First-principles data

formula & symmetry & method & compression modulus [GPa] \\
\hline
Mg3 Si2 Sr1 & C2/m & r2SCAN meta-GGA & 51 \\
Ga4 Ru5 Sc1 & P4/mmm & r2SCAN meta-GGA & 202 \\